Computed values

Formula & Symmetry & System & Theory & Remark & Formation energy [eV] \\
\hline
SnGeTe3 & P-31m & neutral Sn-on-Ge antisite, 30-atom cell, from the pure elements & rVV10 & - & 0.0 \\
Mo6 Nb5 Ti1 & Immm & neutral vacancy on the Mo sublattice (next to 7 Nb and 1 Ti), 24-site supercell, all Δμ = 0 relative to the elemental phases & DFT-r2SCAN & - & 3.0 \\
Mo2 Ta1 W5 & Pbam & neutral W-on-Ta antisite defect, 32-site supercell, all Δμ = 0 relative to the elemental phases & PET-OMAD-S (machine-learned potential) & - & 0.4 \\
Ga8 N3 P3 Sb2 & Pm & neutral N self-interstitial, 32-site supercell, all Δμ = 0 relative to the elemental phases & DFT-HSE06 & doubtful: it includes the strain energy of another functional's geometry & 1.6 \\
Hf1 Nb1 Pt1 S6 & P3m1 & neutral Pt self-interstitial, 36-site supercell, all Δμ = 0 relative to the elemental phases & r²SCAN+rVV10 & - & 0.7 \\
Bi1 Ca2 O6 Sn1 & R3 & neutral H at an interstitial site, 30-site supercell, all Δμ = 0 relative to the elemental phases & DFT (LDA) & doubtful: it includes the strain energy of another functional's geometry & 0.6 \\
SrTa2O6 & P4/mmm & neutral Sr vacancy, 36-atom cell, from the pure elements & DFT-r2SCAN & - & 10.1 \\
Al4 Ni1 Pt2 Ru1 & I4/mmm & neutral Ru-on-Al antisite defect, 32-site supercell, all Δμ = 0 relative to the elemental phases & r²SCAN+rVV10 & - & 2.4 \\
Ca1 La3 Se4 & Pm-3m & neutral vacancy on the Se sublattice (next to 6 La), 32-site supercell, all Δμ = 0 relative to the elemental phases & DFT-HSE06 & doubtful: it includes the strain energy of another functional's geometry & 4.7 \\
Ca2 Ir3 O8 & R-3m & neutral Ca self-interstitial, 26-site supercell, all Δμ = 0 relative to the elemental phases & OFR2 & doubtful: it includes the strain energy of another functional's geometry & -2.7 \\
TiNbC2 & P4/mmm & neutral B interstitial, 32-atom cell, from the pure elements & DFT-PBEsol & - & 2.3 \\
Nb1 S8 Zr3 & R-3m & neutral S self-interstitial, 24-site supercell, all Δμ = 0 relative to the elemental phases & PET-OMat-S (machine-learned potential) & doubtful: it includes the strain energy of another functional's geometry & 1.2 \\
Nb1 Ni4 Rh1 & F-43m & neutral vacancy on the Nb sublattice, 24-site supercell, all Δμ = 0 relative to the elemental phases & SevenNet-l3i5 (machine-learned potential) & - & 3.6 \\
MoVS3Se & P3m1 & neutral S vacancy (site 3 of 6), 36-atom cell, from the pure elements & rVV10 & - & 1.7 \\
Au5 Ca6 Cu1 & C2/m & neutral Cu-on-Au antisite defect (site 3 of 3), 36-site supercell, all Δμ = 0 relative to the elemental phases & DFT-r2SCAN & - & 1.6 \\
Ca2Ga7Ge & P-4m2 & neutral Ga vacancy (site 2 of 5), 30-atom cell, from the pure elements & DFT-PBEsol & doubtful & 0.5 \\
BaBAsO5 & P3121 & neutral B interstitial, 24-atom cell, from the pure elements & DFT-r2SCAN & - & 0.1 \\
Ga7P2As5 & Cm & neutral Ga vacancy (site 5 of 7), 28-atom cell, from the pure elements & rMS-RPBEl & doubtful: it includes the strain energy of another functional's geometry & 3.3 \\
S6 Se2 Sn3 Ti1 & P-3m1 & neutral vacancy on the Sn sublattice (next to 3 S and 3 Se), 36-site supercell, all Δμ = 0 relative to the elemental phases & rVV10 & - & 1.5 \\
Ca2 P3 Pd2 Pt2 & I-4m2 & neutral Ca-on-Pt antisite defect, 36-site supercell, all Δμ = 0 relative to the elemental phases & DFT-HSE06 & doubtful: it includes the strain energy of another functional's geometry & 1.4 \\
Ba6 In2 O1 & P2_1/c & neutral N at an interstitial site, 36-site supercell, all Δμ = 0 relative to the elemental phases & DFT-PBEsol & - & -2.0 \\
Cu3 S4 V1 & I-42m & neutral Cu-on-vanadium antisite defect, 32-site supercell, all Δμ = 0 relative to the elemental phases & vdW-DF2 & doubtful: it includes the strain energy of another functional's geometry & 3.2 \\
Rb2NbCl6 & Fm-3m & neutral Nb vacancy, 36-atom cell, from the pure elements & DFT-r2SCAN & - & 6.4 \\
Cl2 Cu1 O2 Sr2 & I4/mmm & neutral vacancy on the Cl sublattice, 35-site supercell, all Δμ = 0 relative to the elemental phases & DFT-r2SCAN & - & 3.2 \\